1. Cl8 Fr1 Rb1 Tl2 (space group I4̄): r2SCAN+rVV10 calculated E_g 2.93 eV
2. Fe1 Mo1 Nb4 (space group P4/mmm): r2SCAN meta-GGA unscreened plasma frequency 5.14 eV, rms band velocity at the Fermi level 4.91 ×10⁵ m/s, bulk resistivity × electron mean free path 10.4 ×10⁻¹⁶ Ω m², ħω_p,min 3.65 eV, ω_p,max 5.74 eV, ρλ product along the best axis 8.31 ×10⁻¹⁶ Ω m²
3. Tl5Mn3Cl12 (space group P-62m): r2SCAN+U+rVV10 V/N 26.4 Å3/atom
4. NiPt6In (space group P4/mmm): r2SCAN meta-GGA EFG V_zz (Ni) 1.23 ×10²¹ V/m², η_Q(Ni) 0.18, Ni NQCC (absolute value) 4.83 MHz, highest NQR transition frequency for Ni 2.43 MHz, EFG V_zz (In) 1.44 ×10²¹ V/m², η_Q(In) 0.24
5. rubidium tetrafluoroaluminate (RbAlF₄) (space group P4/mbm): r2SCAN meta-GGA rate of change of the band gap with pressure 114 meV/GPa, calculated bandgap volume deformation potential α_V -5.90 eV, calculated logarithmic volume derivative of the minimum direct bandgap -6.47 eV, bulk modulus of elasticity 51.6 GPa
6. Br6 Cs1 I2 Tl1 (space group P1̄): r2SCAN+rVV10 heat of formation -0.66 eV/atom
7. MnCr3O8 (space group Cmc21): r2SCAN+U average on-site plus induced spin moment μ_s per Mn 3 μB
8. Ag2 Ga1 Se4 Sn1 (space group I4̄): r2SCAN+rVV10 ρ 5.54 g/cm³
9. B1 F4 Ga1 (space group Pnma): r2SCAN meta-GGA electron occupation of the 2p subshell per fluorine atom 5.5, centroid of the occupied F 2p PDOS (E_VBM = 0) -3.97 eV
10. Ru3 W1 (space group Pmm2): r2SCAN meta-GGA EFG V_zz (W) 8.58 ×10²¹ V/m², η_Q(W) 0.12
11. B2 Ca1 O6 Te1 (space group R3̄): r2SCAN meta-GGA electron effective mass in the ab plane 0.94 m0, electron effective mass along c 1.9 m0
12. Cu1 Ni1 Y2 (space group P2₁/m): r2SCAN meta-GGA real relative permittivity (n² − k²) at 633 nm -4.3, ε_2 at 633 nm 17
13. MgMn5O9F (space group P1): r2SCAN+U average Mg Bader charge 1.77 e, average Mn Bader charge 1.89 e, average O Bader charge -1.16 e, average F Bader charge -0.77 e
14. C4H12BN (space group P-1): r2SCAN+rVV10 average electron effective mass 1.50 m0
15. Cu3 Mo1 O9 S1 (space group Pnma): r2SCAN meta-GGA splitting between the top valence band and the next same-spin band 0.00 eV
16. Cu2 In1 Sr1 (space group R3̄m): r2SCAN meta-GGA maximum ρλ over the transport axes 35.3 ×10⁻¹⁶ Ω m²